{"compound": "Bi5SbTe6", "space_group": "P3m1", "system": "neutral Bi vacancy (site 2 of 5), 36-atom cell, from the pure elements", "method": "r²SCAN+D3(BJ)", "remark": "doubtful: it includes the strain energy of another functional's geometry", "defect formation energy [eV]": 1.72}
{"compound": "monoclinic GaAl2AsSb2", "space_group": "Cm", "system": "neutral point defect v_{Sb}, 30-atom cell, from the pure elements", "method": "r2SCAN", "defect formation energy [eV]": 3.52}
{"compound": "In7P2As5", "space_group": "R3m", "system": "neutral As vacancy (site 2 of 5), 42-atom cell, from the pure elements", "method": "LDA", "remark": "doubtful: it includes the strain energy of another functional's geometry", "defect formation energy [eV]": 2.76}
{"compound": "hexagonal WN", "space_group": "P63/mmc", "system": "neutral point defect v_{W} (site 2 of 2), 32-atom cell, N-rich", "method": "PBEsol", "defect formation energy [eV]": -1.97}
{"compound": "trigonal Ta6C2N", "space_group": "P312", "system": "neutral point defect v_{C} (site 2 of 2), 27-atom cell, from the pure elements", "method": "r2SCAN", "defect formation energy [eV]": 2.46}
{"compound": "trigonal ordered Ge0.25Si0.75", "space_group": "P3m1", "system": "neutral point defect v_{Ge}, under -1.5% of biaxial strain in the (0001) plane, 36-atom cell, Si-rich", "method": "r2SCAN", "remark": "doubtful: it includes the strain energy of another functional's geometry", "defect formation energy [eV]": 3.97}
{"compound": "In3Al5N8", "space_group": "P3m1", "system": "neutral N vacancy (site 1 of 8), 48-atom cell, from the pure elements", "method": "MACE-MPA-0 (machine-learned potential)", "defect formation energy [eV]": 3.65}
{"compound": "orthorhombic PdSe2", "space_group": "Pbca", "system": "neutral point defect Se_{i}, 24-atom cell, Se-rich", "method": "r²SCAN+rVV10", "defect formation energy [eV]": 3.30}
{"compound": "triclinic ordered SnS1.25Se0.75", "space_group": "P1", "system": "neutral point defect v_{S} (site 5 of 5), 24-atom cell, from the pure elements", "method": "PET-OMat-S (machine-learned potential)", "remark": "doubtful: it includes the strain energy of another functional's geometry", "defect formation energy [eV]": 1.26}
{"compound": "monoclinic ordered Ta1.5Nb0.5O5", "space_group": "Pm", "system": "neutral point defect v_{O} (site 8 of 10), 28-atom cell, from the pure elements", "method": "WC", "remark": "doubtful: it includes the strain energy of another functional's geometry", "defect formation energy [eV]": 6.17}
{"compound": "hexagonal LiBC", "space_group": "P63/mmc", "system": "neutral point defect B_{C}, 54-atom cell, from the pure elements", "method": "PBE", "defect formation energy [eV]": 2.13}
{"compound": "zinc blende AlP", "space_group": "F-43m", "system": "neutral point defect v_{Al}, 54-atom cell, P-rich", "method": "vdW-DF-C09", "remark": "doubtful: it includes the strain energy of another functional's geometry", "defect formation energy [eV]": 3.78}
{"compound": "Mg2ZrTiS6", "space_group": "R3", "system": "neutral Mg-on-Zr antisite, 40-atom cell, from the pure elements", "method": "PBE", "defect formation energy [eV]": 3.81}
{"compound": "rhombohedral GaGeTe", "space_group": "R-3m", "system": "neutral point defect Te_{Ge}, 24-atom cell, from the pure elements", "method": "r²SCAN+D3(BJ)", "defect formation energy [eV]": 1.73}
{"compound": "trigonal GaBPAs", "space_group": "P3m1", "system": "neutral point defect As_{B}, 36-atom cell, from the pure elements", "method": "r2SCAN", "defect formation energy [eV]": 0.86}
{"compound": "rhombohedral Ti2CN", "space_group": "R-3m", "system": "neutral point defect v_{C}, 28-atom cell, from the pure elements", "method": "LDA", "defect formation energy [eV]": 0.80}
{"compound": "Hf2Si", "space_group": "I4/mcm", "system": "neutral H interstitial, 24-atom cell, Si-rich", "method": "PBE", "remark": "doubtful: it includes the strain energy of another functional's geometry", "defect formation energy [eV]": -0.77}
{"compound": "cubic Na2CdPb", "space_group": "F-43m", "system": "neutral point defect Pb_{Cd}, 32-atom cell, from the pure elements", "method": "r2SCAN", "defect formation energy [eV]": 0.43}
{"compound": "zinc blende CdTe", "space_group": "F-43m", "system": "neutral point defect v_{Te}, 32-atom cell, Cd-rich", "method": "PBE", "defect formation energy [eV]": 1.49}
{"compound": "trigonal LaYO3", "space_group": "P3m1", "system": "neutral point defect v_{La}, under +2% of biaxial strain in the (0001) plane, 30-atom cell, from the pure elements", "method": "PET-OMat-S+D3(BJ) (machine-learned potential)", "defect formation energy [eV]": 12.49}
{"compound": "tetragonal CsAuCl3 perovskite", "system": "neutral point defect v_{Au} (2-fold site), 30-atom cell, from the pure elements", "method": "PBEsol", "defect formation energy [eV]": 1.00}
{"compound": "Al2InGa9N12", "space_group": "Cm", "system": "neutral Al-on-Ga antisite (site 4 of 6), 24-atom cell, from the pure elements", "method": "TPSS", "remark": "doubtful: it includes the strain energy of another functional's geometry", "defect formation energy [eV]": -1.89}
{"compound": "trigonal ordered In0.75Ga0.25Se", "space_group": "P3m1", "system": "neutral point defect v_{Ga}, 32-atom cell, from the pure elements", "method": "LDA", "remark": "doubtful: it includes the strain energy of another functional's geometry", "defect formation energy [eV]": 2.19}
{"compound": "rhombohedral In3Te4", "space_group": "R-3m", "system": "neutral point defect v_{Te} (6-fold site), 28-atom cell, Te-rich", "method": "LDA", "remark": "doubtful: it includes the strain energy of another functional's geometry", "defect formation energy [eV]": 1.59}
{"compound": "Si4GeSn3", "space_group": "Cm", "system": "neutral Si vacancy (site 2 of 3), 32-atom cell, from the pure elements", "method": "PBE", "defect formation energy [eV]": 1.35}
{"compound": "orthorhombic CdZn2S2Se", "space_group": "Imm2", "system": "neutral point defect Cd_{Zn} (next to 4 S), 30-atom cell, from the pure elements", "method": "PBEsol", "defect formation energy [eV]": 0.38}
{"compound": "Rb4VS4", "space_group": "P-43m", "system": "neutral V vacancy, 36-atom cell, from the pure elements", "method": "PET-OMat-S (machine-learned potential)", "defect formation energy [eV]": 1.66}
{"compound": "monoclinic MgH4O2Cl2", "space_group": "C2/m", "system": "neutral point defect Li_{i}, 36-atom cell, from the pure elements", "method": "r2SCAN", "remark": "doubtful: it includes the strain energy of another functional's geometry", "defect formation energy [eV]": 1.28}
{"compound": "AgAl", "space_group": "P-6m2", "system": "neutral Al vacancy, 36-atom cell, Al-rich", "method": "SevenNet-l3i5 (machine-learned potential)", "defect formation energy [eV]": 0.31}
{"compound": "rhombohedral SrFe2HfO6", "space_group": "R3", "system": "neutral point defect v_{Sr}, 40-atom cell, from the pure elements", "method": "PBE", "defect formation energy [eV]": 6.35}
{"compound": "tetragonal LaCuSb2", "space_group": "P4/nmm", "system": "neutral point defect v_{La}, 32-atom cell, from the pure elements", "method": "PBEsol", "defect formation energy [eV]": 4.40}
{"compound": "trigonal NbMoAs2", "space_group": "P-3m1", "system": "neutral point defect As_{Nb} (site 1 of 2), 32-atom cell, from the pure elements", "method": "PET-MAD-S 1.6 (machine-learned potential)", "defect formation energy [eV]": 3.36}